Crystal	Symmetry	Case	Functional	Remark	Result
ordered Hf₀.₅Zr₀.₅O₂	No. 7	O monovacancy, on the O site with 2 Hf + 2 Zr neighbours at a mean 2.19 Å, net spin 1 μB at charge -1 and 0 μB at charge -2	HISS	such values missed their lab check	relaxation energy in charge state -1, from the equilibrium geometry of charge state -2 0.83 eV; Huang–Rhys factor on the q = -1 potential energy surface, starting from the q = -2 structure 20; effective harmonic phonon energy of the q = -1 potential energy curve in the -1/-2 configuration coordinate diagram 33 meV; relaxation energy in charge state -2, from the equilibrium geometry of charge state -1 0.75 eV; Huang–Rhys factor on the q = -2 potential energy surface, starting from the q = -1 structure 18; effective harmonic phonon energy of the q = -2 potential energy curve in the -1/-2 configuration coordinate diagram 33 meV
baddeleyite-type hafnia	-	N in an interstitial position, net spin 0 μB at charge +1 and 1 μB at charge 0, in a metastable form at charge 0	DFT-HSE06	depends on the cell's size; such values missed their lab check	relaxation energy in charge state +1, from the equilibrium geometry of charge state 0 0.95 eV; Huang–Rhys factor on the q = +1 potential energy surface, starting from the q = 0 structure 23; effective harmonic phonon energy of the q = +1 potential energy curve in the +1/0 configuration coordinate diagram 35 meV; effective harmonic phonon energy of the q = 0 potential energy curve in the +1/0 configuration coordinate diagram 29 meV
hexagonal gallium nitride	-	In–vacancy defect pair (In_Ga–V_N), net spin 0 μB at charge +3 and 1 μB at charge +2	HISS	such values missed their lab check	relaxation energy in charge state +3, from the equilibrium geometry of charge state +2 0.85 eV; Huang–Rhys factor on the q = +3 potential energy surface, starting from the q = +2 structure 45; effective harmonic phonon energy of the q = +3 potential energy curve in the +3/+2 configuration coordinate diagram 16 meV; relaxation energy in charge state +2, from the equilibrium geometry of charge state +3 1.00 eV; Huang–Rhys factor on the q = +2 potential energy surface, starting from the q = +3 structure 46; effective harmonic phonon energy of the q = +2 potential energy curve in the +3/+2 configuration coordinate diagram 19 meV
β-silicon nitride	No. 176	substitutional Os on the Si site, net spin 2 μB at charge -4 and 1 μB at charge -5, in a metastable form at charge -5	HISS	one charge is never the lowest (negative U); the spin is unsure; an unsure charge correction; such values missed their lab check	relaxation energy in charge state -4, from the equilibrium geometry of charge state -5 0.86 eV; Huang–Rhys factor on the q = -4 potential energy surface, starting from the q = -5 structure 18; effective harmonic phonon energy of the q = -4 potential energy curve in the -4/-5 configuration coordinate diagram 40 meV; relaxation energy in charge state -5, from the equilibrium geometry of charge state -4 0.92 eV; Huang–Rhys factor on the q = -5 potential energy surface, starting from the q = -4 structure 18; effective harmonic phonon energy of the q = -5 potential energy curve in the -4/-5 configuration coordinate diagram 43 meV
diamond cubic silicon	-	Mo in an interstitial position, net spin 1 μB at charge +1 and 0 μB at charge 0	DFT-r2SCAN	such values missed their lab check	relaxation energy in charge state +1, from the equilibrium geometry of charge state 0 0.06 eV; Huang–Rhys factor on the q = +1 potential energy surface, starting from the q = 0 structure 2.4; effective harmonic phonon energy of the q = +1 potential energy curve in the +1/0 configuration coordinate diagram 25 meV; relaxation energy in charge state 0, from the equilibrium geometry of charge state +1 0.07 eV; Huang–Rhys factor on the q = 0 potential energy surface, starting from the q = +1 structure 2.5; effective harmonic phonon energy of the q = 0 potential energy curve in the +1/0 configuration coordinate diagram 27 meV
zinc-blende Si₀.₅Ge₀.₅	-	Si monovacancy, an ordered alloy, net spin 1 μB at charge +1 and 0 μB at charge 0	HISS	the spin is unsure; a lower electronic state was found; such values missed their lab check	relaxation energy in charge state +1, from the equilibrium geometry of charge state 0 0.40 eV; Huang–Rhys factor on the q = +1 potential energy surface, starting from the q = 0 structure 35; effective harmonic phonon energy of the q = +1 potential energy curve in the +1/0 configuration coordinate diagram 11 meV; relaxation energy in charge state 0, from the equilibrium geometry of charge state +1 0.37 eV; Huang–Rhys factor on the q = 0 potential energy surface, starting from the q = +1 structure 38; effective harmonic phonon energy of the q = 0 potential energy curve in the +1/0 configuration coordinate diagram 10 meV
InGaZnO₄ (IGZO)	No. 10	N–vacancy defect pair (N_O–V_O), with its cations ordered, on the O site with 2 Ga + 2 Zn neighbours at a mean 1.99 Å and the O site with 2 Ga + 2 Zn neighbours at a mean 1.99 Å, net spin 1 μB at charge +2 and 0 μB at charge +1, in a metastable form at charge +2	HISS	the pair isn't bound at some charges; such values missed their lab check	relaxation energy in charge state +2, from the equilibrium geometry of charge state +1 1.08 eV; Huang–Rhys factor on the q = +2 potential energy surface, starting from the q = +1 structure 35; effective harmonic phonon energy of the q = +2 potential energy curve in the +2/+1 configuration coordinate diagram 26 meV; relaxation energy in charge state +1, from the equilibrium geometry of charge state +2 1.31 eV; Huang–Rhys factor on the q = +1 potential energy surface, starting from the q = +2 structure 35; effective harmonic phonon energy of the q = +1 potential energy curve in the +2/+1 configuration coordinate diagram 34 meV
α-quartz SiO2	P3221	Se on O's site, net spin 2 μB at charge +2 and 1 μB at charge +1, in a metastable form at charge +2	DD-r2SCAN	such values missed their lab check	relaxation energy in charge state +2, from the equilibrium geometry of charge state +1 2.70 eV; relaxation energy in charge state +1, from the equilibrium geometry of charge state +2 1.71 eV
monoclinic zirconium dioxide	-	substitutional S on the O site, on the O site with 3 Zr neighbours at a mean 2.09 Å, net spin 0 μB at charge +6 and 1 μB at charge +5, in a metastable form at charge +5	DFT-r2SCAN	it has rearranged away from the named sites; one charge is never the lowest (negative U); an unsure charge correction; such values missed their lab check	relaxation energy in charge state +6, from the equilibrium geometry of charge state +5 0.84 eV; Huang–Rhys factor on the q = +6 potential energy surface, starting from the q = +5 structure 17; effective harmonic phonon energy of the q = +6 potential energy curve in the +6/+5 configuration coordinate diagram 41 meV; effective harmonic phonon energy of the q = +5 potential energy curve in the +6/+5 configuration coordinate diagram 36 meV
wurtzite AlN	P63mc	Sn on Al's site, net spin 1 μB at charge 0 and 0 μB at charge -1	DD-r2SCAN	one charge is never the lowest (negative U); such values missed their lab check	relaxation energy in charge state 0, from the equilibrium geometry of charge state -1 1.34 eV; relaxation energy in charge state -1, from the equilibrium geometry of charge state 0 1.47 eV
Si2N2O	Cmc21	interstitial H, net spin 1 μB at charge 0 and 0 μB at charge -1	DFT-r2SCAN	one charge is never the lowest (negative U); such values missed their lab check	relaxation energy in charge state 0, from the equilibrium geometry of charge state -1 2.08 eV; relaxation energy in charge state -1, from the equilibrium geometry of charge state 0 2.40 eV
beta-Ga2O3	C2/m	As on O's site, on the O site with 3 Ga neighbours at a mean 1.91 Å, net spin 0 μB at charge +1 and 1 μB at charge 0, in a metastable form at charge +1	DFT-r2SCAN	a lower electronic state was found; one charge is never the lowest (negative U); from an extrapolated curve; such values missed their lab check	relaxation energy in charge state 0, from the equilibrium geometry of charge state +1 1.96 eV
4H-silicon carbide	-	Ga–vacancy defect pair (Ga_Si–V_C), on the hexagonal site of Si and the quasi-cubic site of C, net spin 1 μB at charge 0 and 0 μB at charge -1, in a metastable form at charge 0	DFT-r2SCAN	a lower electronic state was found; such values missed their lab check	relaxation energy in charge state 0, from the equilibrium geometry of charge state -1 0.61 eV; Huang–Rhys factor on the q = 0 potential energy surface, starting from the q = -1 structure 18; effective harmonic phonon energy of the q = 0 potential energy curve in the 0/-1 configuration coordinate diagram 30 meV; relaxation energy in charge state -1, from the equilibrium geometry of charge state 0 0.55 eV; Huang–Rhys factor on the q = -1 potential energy surface, starting from the q = 0 structure 14; effective harmonic phonon energy of the q = -1 potential energy curve in the 0/-1 configuration coordinate diagram 34 meV
corundum (aluminum oxide)	-	substitutional P on the Al site, net spin 0 μB at charge 0 and 1 μB at charge -1	DD-r2SCAN	such values missed their lab check	relaxation energy in charge state 0, from the equilibrium geometry of charge state -1 2.62 eV; Huang–Rhys factor on the q = 0 potential energy surface, starting from the q = -1 structure 45; effective harmonic phonon energy of the q = 0 potential energy curve in the 0/-1 configuration coordinate diagram 53 meV; effective harmonic phonon energy of the q = -1 potential energy curve in the 0/-1 configuration coordinate diagram 45 meV; photoluminescence linewidth at 0 K for recombination of a valence-band hole with the defect in charge state -1 0.60 eV